1. CaCl₆In₂ (C2/c): r2SCAN+rVV10 mean atomic volume 32.3 Å³ per atom
2. InN₂SY₄ (P6̄m2): r²SCAN mean atomic volume 19.6 Å³ per atom
3. CaCu₄Ga₂Zn (R3̄m): r²SCAN density of electronic states at ε_F 0.35 per eV per atom
4. Ba₃Br₂Sn (Immm): r2SCAN+rVV10 solar energy absorption of an opaque layer 72 %, T_lum (film thickness 10 nm) 55 %, width of the hyperbolic region 0.00 eV, mean imaginary part of the interband dielectric function from 800 to 2500 nm 6.9
5. Fe2(PO4)Cl (C2/c): r2SCAN+U 11 component of the elastic stiffness tensor in Voigt notation 167 GPa, 12 component of the elastic stiffness tensor in Voigt notation 92.1 GPa, 13 component of the elastic stiffness tensor in Voigt notation 61.1 GPa, 22 component of the elastic stiffness tensor in Voigt notation 134 GPa, 23 component of the elastic stiffness tensor in Voigt notation 75.5 GPa, 33 component of the elastic stiffness tensor in Voigt notation 116 GPa
6. BaCoO₄Sr (P2₁/m): r2SCAN+U heat of formation -2.23 eV per atom
7. CrIrO4 (Cmmm): r2SCAN+U density of electronic states at ε_F 0.36 per eV per atom
8. InMg₃Ni₄ (P4/mmm): r²SCAN abs(C_Q) for In 10.9 MHz, highest nuclear quadrupole resonance frequency of indium 1.82 MHz
9. Ca₂GeIn (Amm2): r²SCAN worst-axis ρ_0λ 169 ×10⁻¹⁶ Ω m²
10. AlMoNi₁₄ (P4/mmm): r²SCAN mean atomic volume 10.9 Å³ per atom
11. h-holmium manganite: r2SCAN+U (remark: 4f levels left out) energy above the convex hull 0.0 meV per atom, ρ 7.25 g/cc, net magnetisation without the 4f contribution 1.33 μB per formula unit
12. P₃Pd₄Sr₂ (I4̄m2): r²SCAN average Bader volume of Sr 17.1 Å3, average Bader volume of Pd 20.4 Å3, average Bader volume of P 18.4 Å3
13. NiAs-type PtBi (P63/mmc): r²SCAN width of the hyperbolic region 0.00 eV, mean imaginary part of the interband dielectric function from 800 to 2500 nm 34
14. MnNa₆O₄ (P6₃mc): r2SCAN+U onset of opposite-spin states below the top of the valence band 1.52 eV, opposite-spin conduction band edge above the CBM 0.30 eV
15. KYCrCl6 (C2/c): r2SCAN+U+rVV10 effective electron mass in the b direction 23 m_e, electron effective mass m_e* at 27° to [101] 32 m_e
16. AgAlS₄Sb (Imma): r²SCAN worst-axis ρ_0λ 43.2 ×10⁻¹⁶ Ω m²